Computed values

According to DD-PBE0 on HSE06 geometries, the S-Mg pair (S$_{\mathrm{O}}$–Mg$_{\mathrm{Si}}$) in α-quartz SiO$_2$ (charge +1, spin 1/2, about C1 symmetry, nucleus: Mg with 4 O at 1.84 to 2.16 Å, part of the defect, 3.45 Å from the atom with the most spin) (remark: this charge is never the stable one; the isotropic part lacks core polarization) has an isotropic ²⁵Mg hyperfine coupling a of 0.68 MHz and an axial ²⁵Mg hyperfine coupling b (A∥ = a + 2b) of -0.12 MHz.

At the PBEsol on rescaled r2SCAN geometries level, a single Cl atom inserted into amorphous TiSi (in one cell, at the highest saddle of the easiest endless path, with nearby atoms Ti 2.18, Ti 2.24, Ti 2.35 Å away, without zero-point energy) (remark: not checked against measurements; a site's energy may be too low, if the glass itself settled; a most stable site has a host atom moved to another place, and a lower one may have been missed; one hop may have a higher saddle; for H in metallic glasses such barriers are mostly above the measured ones; a learned potential made the glass) shows an activation energy of diffusion of 2.93 eV.

At the RPBE//rev-vdW-DF2 level, the reaction TaI2* → TaI* + I* on Al-terminated Al3Ta(110) precovered with 9.3 C per nm² (1.4 nm² cell) (remark: the layer has a lower arrangement that the search missed; the surface itself rearranges; counts from the reactant's rearranged layer; the top may be too high, as its layer is in a higher form than the reactant's; the search may have missed a lower arrangement of the layer; may include a further rebuilding of the surface) shows an energy of the transition state less that on the clean surface, both relative to the gas of -2.00 eV.

At the ωB97M-V//ωB97X-D3(BJ) level, the gas-phase ligand exchange TaH3Cp2 + AlCl3 → TaH3CpCl + AlCpCl2 (remark: not checked against measurements) shows a reaction enthalpy at 298 K of 118.9 kJ/mol, a Gibbs energy of reaction at 100 °C and 1 bar of 101.3 kJ/mol, a Gibbs energy of reaction at 200 °C and 1 bar of 96.8 kJ/mol, a Gibbs energy of reaction at 300 °C and 1 bar of 92.4 kJ/mol and a Gibbs energy of reaction at 400 °C and 1 bar of 87.9 kJ/mol.